{"compound": "Au1 In4 Ni7", "space_group": "P-6m2", "system": "at 16 GPa", "method": "PBE", "D(E) averaged from about 0.4 eV below to about 0.4 eV above EF [states/eV per atom]": 0.603}
{"compound": "Cr1 S1 Se1 Zn1", "space_group": "Cm", "method": "LDA", "remark": "not the ground state", "D(E) averaged from about 0.4 eV below to about 0.4 eV above EF [states/eV per atom]": 0.544, "largest atomic spin magnetic moment [Bohr magnetons]": 3.727}
{"compound": "TaSi5C3Ge3", "space_group": "P3m1", "method": "GFN1-xTB (tight binding)", "D(E) averaged from about 0.4 eV below to about 0.4 eV above EF [states/eV per atom]": 0.360}
{"compound": "B2 Mn1", "space_group": "P6/mmm", "system": "at 20 GPa", "method": "LDA", "D(E) averaged from about 0.4 eV below to about 0.4 eV above EF [states/eV per atom]": 0.337, "largest atomic spin magnetic moment [Bohr magnetons]": 1.763, "experimental value": "B2 Mn1 (P6/mmm) at ambient pressure: ordered moment 2.6 μB (for Mn, 77 K)"}
{"compound": "C1 Mo4 N3 Zr8", "space_group": "P-3m1", "system": "at 16 GPa", "method": "WC", "D(E) averaged from about 0.4 eV below to about 0.4 eV above EF [states/eV per atom]": 0.848}
{"compound": "Co1 Si1 Ti1", "space_group": "Pnma", "system": "+3% uniaxial strain along [010], other dimensions held", "method": "optB88-vdW", "D(E) averaged from about 0.4 eV below to about 0.4 eV above EF [states/eV per atom]": 0.840}
{"compound": "C8 Nb1 Ta7", "space_group": "C2/m", "method": "r2SCAN+D3(BJ)", "D(E) averaged from about 0.4 eV below to about 0.4 eV above EF [states/eV per atom]": 0.307}
{"compound": "Co6 Ga2 Ge1 Mn3", "space_group": "P-3m1", "method": "PBEsol", "D(E) averaged from about 0.4 eV below to about 0.4 eV above EF [states/eV per atom]": 0.511, "largest atomic spin magnetic moment [Bohr magnetons]": 2.764}
{"compound": "Hf5ZrN6", "space_group": "P4/mmm", "method": "PBEsol", "D(E) averaged from about 0.4 eV below to about 0.4 eV above EF [states/eV per atom]": 0.298}
{"compound": "RbVMnO6", "space_group": "Imma", "system": "+2.25% biaxial strain in the (100) plane", "method": "LDA", "D(E) averaged from about 0.4 eV below to about 0.4 eV above EF [states/eV per atom]": 0.439, "spin polarization near the Fermi level [%]": 70.88, "largest atomic spin magnetic moment [Bohr magnetons]": 0.797, "elastic strain energy [meV atom⁻¹]": 10.88, "half-trace of the in-plane stress tensor (compression negative) [GPa]": 6.137}
{"compound": "Au9 Hg1 Sn2", "space_group": "C2", "system": "+2% biaxial strain in the (001) plane", "method": "LDA", "D(E) averaged from about 0.4 eV below to about 0.4 eV above EF [states/eV per atom]": 0.296}
{"compound": "ZrTi5N6", "space_group": "C2/m", "method": "LAK", "D(E) averaged from about 0.4 eV below to about 0.4 eV above EF [states/eV per atom]": 0.411}
{"compound": "Ca1 In10 Rh2 Zr1", "space_group": "Pmmm", "system": "-1.2% uniaxial strain along [001]", "method": "PBE", "D(E) averaged from about 0.4 eV below to about 0.4 eV above EF [states/eV per atom]": 0.414, "elastic strain energy [meV atom⁻¹]": 0.976, "uniaxial tensile stress (negative in compression) [GPa]": -1.067}
{"compound": "Ti3MoN2", "space_group": "C222", "method": "PBE", "D(E) averaged from about 0.4 eV below to about 0.4 eV above EF [states/eV per atom]": 0.683, "total energy with respect to the Imm2-ordered phase [meV atom⁻¹]": 7.223}
{"compound": "CaMg4Sc", "space_group": "P-6m2", "system": "on the lattice of CaMg4Yb", "method": "LAK", "D(E) averaged from about 0.4 eV below to about 0.4 eV above EF [states/eV per atom]": 0.794}
{"compound": "Mo2 Nb1 Se8 W1", "space_group": "P3m1", "system": "-1% biaxial strain in the (0001) plane", "method": "GFN1-xTB (tight binding)", "D(E) averaged from about 0.4 eV below to about 0.4 eV above EF [states/eV per atom]": 0.283, "elastic strain energy [meV atom⁻¹]": 1.819, "half-trace of the in-plane stress tensor (compression negative) [GPa]": -1.613}
{"compound": "Ti3CuAl2", "space_group": "P2/m", "method": "r2SCAN", "D(E) averaged from about 0.4 eV below to about 0.4 eV above EF [states/eV per atom]": 0.883}
{"compound": "C6 Hf5 Zr1", "space_group": "C2/m", "method": "PBE", "D(E) averaged from about 0.4 eV below to about 0.4 eV above EF [states/eV per atom]": 0.147}
{"compound": "HfZr4TiN6", "space_group": "Pm", "method": "r2SCAN", "D(E) averaged from about 0.4 eV below to about 0.4 eV above EF [states/eV per atom]": 0.335}
{"compound": "O4 Ti1 V1", "space_group": "Pmmm", "system": "-1% biaxial strain in the (001) plane", "method": "PBEsol", "D(E) averaged from about 0.4 eV below to about 0.4 eV above EF [states/eV per atom]": 0.390, "spin polarization near the Fermi level [%]": 84.42, "largest atomic spin magnetic moment [Bohr magnetons]": 0.985}
{"compound": "Ge11Sn3", "space_group": "Cm", "method": "r2SCAN", "D(E) averaged from about 0.4 eV below to about 0.4 eV above EF [states/eV per atom]": 0.034}
{"compound": "Al1 Os3 Si1 Y1", "space_group": "P63/mmc", "method": "PBE", "D(E) averaged from about 0.4 eV below to about 0.4 eV above EF [states/eV per atom]": 0.946}
{"compound": "Co3 Mo1 Nb3 Ru5", "space_group": "Pmm2", "method": "LDA", "D(E) averaged from about 0.4 eV below to about 0.4 eV above EF [states/eV per atom]": 1.032}
{"compound": "Mo3 N4 W1", "space_group": "P-3m1", "method": "PBEsol", "D(E) averaged from about 0.4 eV below to about 0.4 eV above EF [states/eV per atom]": 0.381}